Computed values

DFT (r2SCAN) run on elemental silicon, Se_Si, neutral (remark: rough, as its electronic state depends on the k-points; sensitive to a small gap between the defect's levels) finished: on-site force constant of Se (softest direction) = 5.9 eV/Å², on-site force constant of Se (intermediate direction) = 5.9 eV/Å², on-site force constant of Se (stiffest direction) = 7.4 eV/Å²
rev-vdW-DF2 run on Zr(NMe2)4 adsorbed on bare Pt(111), coverage 0.94 per nm², intact (remark: the same calculation in r2SCAN+rVV10 missed its lab check) finished: adsorption energy (negative if bound) = -3.60 eV